Compound & Method & Remark & Result \\
\hline
amorphous SiO$_{0.72}$N$_{0.85}$ & r²SCAN with HSE06's shift & a learned potential made the glass & calculated Tauc gap 4.85 eV; refractive index at 633 nm 1.818 \\
HfO2–Ta2O5–BaO glass (71.1 mol% HfO2, 20.5 mol% Ta2O5, 8.4 mol% BaO) & r²SCAN+rVV10 & a learned potential made the glass & density 8.548 g/cm³; Young's modulus 122 GPa; mean coordination of the cations 6.34; mean bond length 2.134 Å; formation energy -3.46 eV/atom \\